crystal	symmetry	method	Cu quadrupolar coupling constant C<sub>Q</sub> (absolute value) [MHz]	highest pure quadrupole resonance frequency of copper [MHz]
BaCuCmTe3	Cmcm	r2SCAN+rVV10	4.31	2.28